FeZn2Al3Ga3 (No. 189)
functional: r2SCAN
remark: doubtful: the cell and its end members may not have kept one structure
enthalpy of mixing ΔH_mix from the P-62m end members FeZn2Al6 and FeZn2Ga6: -4.456 meV/atom